Calculated properties

galena (PbS), (001) slab, 11.8 Å thick / PBEsol / EA 3.31 eV; vs experiment: PbS (Fm-3m): electron affinity = 4.6 eV (300 K)
Heusler MnCo<sub>2</sub>Si, Fe<sub>Co</sub> center, dopant: Fe, 12.5% / LDA / electronic density of states near the Fermi level (within about 0.4 eV) 0.579 states/eV per atom / spin polarization ratio near the Fermi energy 36.76 % / total magnetic moment per cell 18.97 μ_B / maximum spin magnetic moment on a single atom 2.729 μ_B
NiCoSi4 in R-3m, Au substituting for Ni, 1 in 4 / PBE / a-axis lattice constant 3.854 Å / c-axis lattice parameter 18.97 Å / average distance from the dopant site to its 8 nearest neighbors 2.518 Å / change in average atomic volume 4.394 %
In2 Ni3 Sb2(001) surface in C2/m, #12, 10.3 Å thick / PBE / average distance from each atom to its closest neighbor 2.571 Å / vertical distance between the film's topmost and bottommost nuclei 8.520 Å / closest atom–atom distance 2.504 Å
ZrTiSi2 in Pmn21, (100) surface, 7.4 Å film / PET-MAD-S 1.6 (machine-learned potential) / surface formation energy 1.98 J/m²
CsCl-type LiAg in Pm-3m, (110) surface, 4.4 Å film / r2SCAN+D3(BJ) / E<sub>vac</sub> − E<sub>F</sub> 3.29 eV
S4 Sn1 Zr1 in P2/m, #10 / PET-OMat-S+D3(BJ) (machine-learned potential) / lowest zone-center optical phonon frequency (negative if imaginary) 50.24 cm⁻¹
MgCuP in Pnma, (100) surface, 12.9 Å film / PBE / calculated energy gap 0.00 eV
ordered PdSn<sub>0.5</sub>Ge<sub>0.5</sub>(100) surface in Pmn2<sub>1</sub>, #31, 3.6 Å thick / LDA / surface formation energy 1.23 J/m²
BaCdPF in P4/nmm, neutral F vacancy, 32-atom cell, from the pure elements / PBE+D3(BJ) (remark: doubtful: it includes the strain energy of another functional's geometry) / formation enthalpy 6.57 eV
Au1 Zr2(100) surface in I4/mmm, #139, 9.9 Å thick / r2SCAN / electronic density of states near the Fermi level (within about 0.2 eV) 0.867 states/eV per atom
Zr<sub>2</sub>InC MAX phase, Al<sub>In</sub> center, 1/8 substitution / LDA / electronic density of states near the Fermi level (within about 0.4 eV) 0.338 states/eV per atom